Calculations on Zn2SiGeP4 (Pc) with MS2 (remark: doubtful: it includes the strain energy of another functional's geometry) yield a ΔHf of -0.25 eV/atom.
With rSCAN, we obtain for MgZnSSe (R3m) (remark: doubtful: it includes the strain energy of another functional's geometry) a ΔHf of -1.05 eV/atom.
Calculations on sodium lanthanum titanium sulfide (NaLaTi2S6) (Amm2) with MACE-MPA-0 (machine-learned potential) yield a ΔHf of -1.38 eV/atom.
With SCAN, we obtain for hafnium tin telluride (HfSnTe4) (Imma) (remark: doubtful: it includes the strain energy of another functional's geometry) a ΔHf of -0.43 eV/atom.
With r2SCAN meta-GGA, we obtain for lead strontium titanium oxide (PbSrTi2O6) (P4/mmm) a ΔHf of -3.03 eV/atom.
Calculations on barium monogermanide (Cmcm) with DFT (PBE) yield a ΔHf of -0.60 eV/atom.
With DFT (PBEsol), we obtain for fluorite-type Al2Cu (Fm-3m) a ΔHf of -0.18 eV/atom. Measurements on Al2Cu (θ, I4/mcm) find a formation enthalpy of -40.2 kJ/mol.
With SCAN, we obtain for ordered Ga0.5Al0.5P (R3m) (remark: doubtful: it includes the strain energy of another functional's geometry) a ΔHf of -0.61 eV/atom.
Calculations on molybdenum palladium platinum silicide (Mo3PdPt2Si3) (P3m1) with PET-OMat-S (machine-learned potential) yield a ΔHf of 0.00 eV/atom.
With rev-vdW-DF2, we obtain for tin tungsten molybdenum sulfide (SnW2MoS8) (P3m1) (remark: doubtful: it includes the strain energy of another functional's geometry) a ΔHf of -0.71 eV/atom.
Calculations on a sheet of WTeO6 with DFT (PBEsol) (remark: doubtful: it includes the strain energy of another functional's geometry) yield a ΔHf of -1.31 eV/atom.
Calculations on 4H-silicon carbide (started as P63mc (form 1)) with DFT-LDA (remark: doubtful: it includes the strain energy of another functional's geometry) yield a ΔHf of -0.29 eV/atom. When it is measured, the formation enthalpy is -66.6 kJ/mol, or -0.345 eV/atom (4H).
Calculations on GaSc4InN6 (C2/m) with DFT (PBEsol) yield a ΔHf of -1.35 eV/atom.
With PET-MAD-S 1.6 (machine-learned potential), we obtain for ordered MgBr1.5I0.5 (P-6m2) a ΔHf of -1.47 eV/atom.
Calculations on zirconium nickel silicide (ZrNi3Si8) (C222) with DFT-LDA (remark: doubtful: it includes the strain energy of another functional's geometry) yield a ΔHf of -0.14 eV/atom.
Calculations on InGa4AlP6 (P3m1) with SevenNet-l3i5 (machine-learned potential) yield a ΔHf of -0.40 eV/atom.
Calculations on Mo3SnS6Se2 (P3m1) with PBE+D3(BJ) yield a ΔHf of -0.68 eV/atom.
With PBE+U, we obtain for Zn2MnP2O9 (I4cm) a ΔHf of -2.19 eV/atom.
With r2SCAN meta-GGA, we obtain for VW2CN2 (Cm) (remark: doubtful: it includes the strain energy of another functional's geometry) a ΔHf of -0.66 eV/atom.
Calculations on magnesium copper oxide (Mg5CuO6) (P2/m) with MACE-MPA-0 (machine-learned potential) yield a ΔHf of -2.42 eV/atom.
With DFT (PBE), we obtain for scandium indium gallium oxide (Sc2InGaO6) (R3) (remark: doubtful: it includes the strain energy of another functional's geometry) a ΔHf of -2.56 eV/atom.
Calculations on Eu2Re3Os intermetallic (P6_3/mmc) with PBE+U yield a ΔHf of 0.33 eV/atom.
With SCAN, we obtain for strontium tungsten rhenium oxide (Sr2WReO6) (Fm-3m) (remark: doubtful: it includes the strain energy of another functional's geometry) a ΔHf of -2.40 eV/atom.
With r²SCAN+D3(BJ), we obtain for AlB3N3As (Pmm2) (remark: doubtful: it includes the strain energy of another functional's geometry) a ΔHf of -0.29 eV/atom.
With PET-OMat-S (machine-learned potential), we obtain for ordered PbSi0.5Ge1.5 (P3m1) a ΔHf of 0.24 eV/atom.
Calculations on tantalum niobium vanadium oxide (TaNb2VO10) (P-4) with DFT (PBE) (remark: doubtful: it includes the strain energy of another functional's geometry) yield a ΔHf of -2.59 eV/atom.
With rev-vdW-DF2, we obtain for tin magnesium sulfide (SnMgS2) (P-6m2) a ΔHf of -0.78 eV/atom.
With MACE-MPA-0 (machine-learned potential), we obtain for YAg5 intermetallic (P6/mmm) a ΔHf of -0.11 eV/atom.
Calculations on indium silver selenide (InAg7Se4) (C2/m) with DFT (PBEsol) yield a ΔHf of 0.00 eV/atom.
Calculations on VO2 (Fm-3m) with SCAN (remark: doubtful: it includes the strain energy of another functional's geometry) yield a ΔHf of -2.36 eV/atom. When V2O4 (lenoblite) is measured, the formation enthalpy is -1435 kJ/mol (298 K).
Calculations on zirconium oxysulfide (F-43m) with r2SCAN meta-GGA yield a ΔHf of -2.10 eV/atom.
Calculations on Ta2Zr3CN4 (Amm2) with DFT (PBEsol) yield a ΔHf of -1.18 eV/atom.